Calculated properties

We ran r2SCAN on a Mg atom occupying an Al lattice site (Mg_Al) in ordered Ga0.25Al0.75P (P-43m, No. 215) (an ordered alloy) and found that its net atomic charge of Mg from Bader analysis, defect charge state -1 is 1.61 e. We ran r²SCAN+rVV10 on interstitial Mg in Al4Sb3As (P-43m) (an ordered alloy) (remark: the guest may have taken a host atom's site) and found that its net atomic charge of Mg from Bader analysis, defect charge state 0 is 1.55 e.